compound	space group	system	method	mean electron mass [m_e]
tetragonal SnHfCa$_2$O$_6$	P4/mmm	-	GGA-PBE	0.33
InAlS3	R3c	+1% biaxial strain in the (0001) plane	GGA-PBEsol	0.13